## Al3Fe7 in C2/m, No. 12
DFT (r2SCAN) results
relative change in magnetic moment per unit volumetric strain, (dM/M)/(dV/V): 0.75
B: 149 GPa

## FeIr3Sc4 in I4/mmm, No. 139
DFT (r2SCAN) results
relative change in magnetic moment per unit volumetric strain, (dM/M)/(dV/V): 1.10
B: 154 GPa

## graftonite iron(II) orthophosphate in P21/c, No. 14
r2SCAN+U results
relative change in magnetic moment per unit volumetric strain, (dM/M)/(dV/V): 0.05
B: 85.3 GPa

## GaNi12Si3 in P4/mmm, No. 123
DFT (r2SCAN) results
relative change in magnetic moment per unit volumetric strain, (dM/M)/(dV/V): 1.36
B: 230 GPa

## AlCrFe2 in P4/mmm, No. 123
DFT (r2SCAN) results
relative change in magnetic moment per unit volumetric strain, (dM/M)/(dV/V): 1.97
B: 137 GPa

## CoCuZr6 in I4/mmm, No. 139
DFT (r2SCAN) results
relative change in magnetic moment per unit volumetric strain, (dM/M)/(dV/V): 1.18
B: 106 GPa

## MnAu5 in P-62m
DFT (r2SCAN) results
relative change in magnetic moment per unit volumetric strain, (dM/M)/(dV/V): 0.22
B: 140 GPa

## Pd7Pt3 in C2/m, No. 12
DFT (r2SCAN) results
relative change in magnetic moment per unit volumetric strain, (dM/M)/(dV/V): 4.31
B: 204 GPa